DFT results

Boltzmann equation in r2SCAN predicts that KRuO3 (Pm-3m) (temperature: 300) (remark: without scattering by spins) has a mean lattice thermal conductivity in r2SCAN at 300 K of 13.6 W/(m K), a lattice thermal conductivity in its worst direction at 300 K by the Boltzmann equation in r2SCAN of 13.57 W/(m K) and a ratio of the best direction's lattice thermal conductivity to the worst's at 300 K by the Boltzmann equation in r2SCAN of 1.00.
r2SCAN+D4 predicts that ordered GaTe₀.₂₅Se₀.₇₅ (P3m1) has a shear modulus of 18 GPa and a Young's modulus of 45 GPa.
r2SCAN predicts that Nb₃W (Cmme) has a shear modulus of 38 GPa and a Young's modulus of 107 GPa.
As measured, ZnSiAs2 (I-42d) has a density of 4.69 g/cm³ (chalcopyrite, pycnometric). r2SCAN gives chalcopyrite ZnSiAs₂ a density of 4.71 g/cm³, an energy above competing phases of -107 meV/atom and a cohesive energy of 3.24 eV/atom.
r2SCAN gives MnSiP₅ (C2/m) a volume of 15.1 Å³/atom.
phonons alone in r2SCAN, at 300 K predicts that ZrNiAl₂ (Cmcm) (spin-orbit: if heavy) has a phonon-limited resistivity at 300 K in r2SCAN, with any correction for spin-orbit coupling of 27.85 μΩ cm and a mean free path of electrons at 300 K in r2SCAN, with any correction for spin-orbit coupling of 7.9 nm.
As measured, BaCeO3 (Pnma) has a band gap of 3.2 eV (perovskite). HSE06 predicts that orthorhombic perovskite BaCeO₃ (Pnma) has a computed least direct gap of 4.13 eV.
r2SCAN+rVV10 predicts that SbSiTe3 (R-3) has a formation energy of -0.14 eV/atom.
r2SCAN gives a (100)-oriented spinel CuCr₂Te₄ surface a surface energy of 0.57 J/m2.
r2SCAN gives Cs2ZnPb (Cmcm) a shear modulus of 4 GPa and a Young's modulus of 10 GPa.
Boltzmann equation in r2SCAN+rVV10 predicts that BaSn₇S₈ (Cm) (temperature: 300) has a mean lattice thermal conductivity at 300 K by the Boltzmann equation in r2SCAN of 1.14 W/(m K), a lattice thermal conductivity in its worst direction at 300 K by the Boltzmann equation in r2SCAN of 0.77 W/(m K), a ratio of the best direction's lattice thermal conductivity to the worst's at 300 K by the Boltzmann equation in r2SCAN of 2.02, a mean width of the phonons, as a share of their frequency, at 300 K by the Boltzmann equation in r2SCAN of 3.60 % and a share of the lattice thermal conductivity that is tunnelling between modes at 300 K by the Boltzmann equation in r2SCAN of 17.56 %.
r2SCAN+rVV10 predicts that Cs2BiTe2I (P-3m1) has a volume of 44.2 Å³/atom.
PBEsol predicts that Hf4Pd3Se (Im-3m) has a formation energy of -0.61 eV/atom.
HSE06 gives Hf₃Zr₄GeO₁₆ (P1) a density of 7.42 g/cm³ and an energy above competing phases of 36 meV/atom.
r2SCAN predicts that MgHfO₂F₂ (Cmmm) has a formation energy of -3.68 eV/atom.
r2SCAN+rVV10 predicts that WAlB (Cmcm) has a net magnetic moment of 0.00 μB/atom.
r2SCAN predicts that Sc₆HfZr₆TaN₁₆ (R-3m) has a volume of 12.3 Å³/atom.
HSE06 predicts that Cs2AuH2I (P4/mmm) has a computed least direct gap of 3.13 eV and a computed band gap with spin-orbit coupling of 2.89 eV.
HSE06, on the structure from r2SCAN+U, of the electrons alone, at long wavelengths gives Cu2NiTiO4 (C2/m) a refractive index of 2.420 and a birefringence of 0.221.
r2SCAN+rVV10 gives LiMgSb (P4/nmm) a volume of 24.1 Å³/atom.
HSE06 predicts that AlTa₈IO₂₅ (I-4) has a net magnetic moment of 0.00 μB/atom.
PBEsol, with independent particles predicts that Ta3Sn (Pm-3n) (gap: HSE06) has a thickness for an optical density of 3 at 193 nm of 48 nm, a film's refractive index n at 193 nm of 1.77 and a film's extinction coefficient k at 193 nm of 2.23.
r2SCAN predicts that ordered BaHf₀.₅Ti₀.₅O₃ (Fm-3m) has a net magnetic moment of 0.00 μB/atom.
r2SCAN gives MnAg2 (I4/mmm) a largest atomic moment of 4.19 μB, a magnetisation of 0.98 T, a size of the spin polarisation at Fermi level of 23 % and a lead of parallel spins over the best other order of 14 meV per magnetic atom.
r2SCAN gives TaNb₂In (P4₂/mmc) a volume of 18.7 Å³/atom.
r2SCAN+U gives MgTiTeO₆ (P312) a shear modulus of 137 GPa and a Young's modulus of 338 GPa.
G₀W₀@r2SCAN, with spin-orbit coupling where it matters, averaged at 300 K, over all directions predicts that ZrSe₂S (P2₁/m) has a mean electron mass by G0W0 of 0.31 mₑ.
r2SCAN, for the best-conducting or the mean polarisation gives MgSc₂Hf₂TiN₆ (C2/m) an energy of the lowest plasmon for the best-conducting or the mean polarisation of 1.84 eV.
r2SCAN predicts that Mg₂ZnN₂ (P3m1) has a formation energy of -0.59 eV/atom.
r2SCAN+U predicts that the (100) surface of CaYFeO4 (Cmc21) has a surface energy of 0.98 J/m2.
r2SCAN predicts that a (100)-oriented Al₄GeAs₃ surface (P-43m) has a surface energy of 0.81 J/m2.
r2SCAN predicts that Sr₃HgHf₂Zr₂O₁₂ (P1) has a formation energy of -3.30 eV/atom.